Simulation summary

At the r2SCAN level, neutral O_i in Pt3Ni5 [Cmmm] (cell size N_atoms = 32) (remark: doubtful) shows a net spin magnetic moment per cell of 22.41 μ_B.

At the SOGGA level, an ultrathin sheet of ordered ZrS0.5Se1.5 shows a conduction band minimum below the vacuum level of 5.15 eV.

According to HSE06, InGa2As2Sb (100) [I-4m2] (thickness t = 10.5 Å) has an ionisation energy of 4.98 eV.

At the HSE06+D3 level, an ultrathin sheet of ordered Ga0.5Al0.5Se0.5S0.5 [P3m1] (4L) shows a mean NN distance of 2.385 Å, a geometric thickness (center to center of the outermost atoms) of 29.10 Å and a mean layer spacing of 8.140 Å.

According to PBEsol, B_Si (site 7 of 9) in Si (silicon) [P2_1/m] (1 in every 36 substituted) has a computed widest band gap in the vicinity of the Fermi level of 0.669 eV and a computed energy gap between occupied and unoccupied states of 0.000 eV. As measured, undoped Si (phase not stated) has a band gap of 1.12 eV (indirect, intrinsic).

At the rigid-ion Morse (force field) level, Ruddlesden-Popper barium orthostannate (100) [I4/mmm] (thickness t = 8.3 Å) shows a surface energy per unit area of 1.14 J/m2.

According to r2SCAN, Ag_Cd (site 3 of 8) in ordered CdS0.25Se0.75 [P3m1] (1 in every 24 substituted) has a ΔE_sub of 2.04 eV.

According to HSE06, a neutral Si vacancy (site 13 of 13) in Sn3Si13 [Cm] (48-atom cell) has a computed energy gap between occupied and unoccupied states of 0.000 eV.